Simulation summary

PBEsol on r2SCAN geometries run on excess Al atom in non-crystalline TiB2, largest interstitial voids as initial sites, relaxed, arithmetic mean over sites (remark: the same calculation in r2SCAN missed its lab check; a learned potential made the glass; the glass settled further at some sites; an estimate, as the glass settled further at some sites; other atoms move most in some hops; single hops understate the barrier to diffusion) finished: transition-state solution energy for the easiest hop, relative to bulk aluminum = 2.28 eV